{"compound": "normal As–As bond in the vicinity of the In₀.₅Ga₀.₅As(001)/Al₂O₃ interface (In₀.₅Ga₀.₅As with As termination)", "system": "1.2 Å into the In0.5Ga0.5As from interface 2, the lower As-terminated (001) face of In0.5Ga0.5As against Al2O3, total charge 0, reaction: among the atoms of As-As + HF, a step that breaks As-H, As-As and Al-F and forms As-As, As-H, Al-O, Al-F, O-Al and Al-F", "method": "hybrid DFT (HSE06)", "remark": "one path at one site in one model; a more direct path may be much lower; not checked against measurements", "saddle-point energy relative to the neutral site and HF at infinite separation [eV]": 0.48}